Ga2Ni2O5 (P2, no. 3) was studied in r2SCAN+U, where its formation energy equals -1.77 eV/atom.
Within HSE06, BaNaO6TaV (P4/nmm, no. 129) is found to have a calculated least direct gap of 1.90 eV.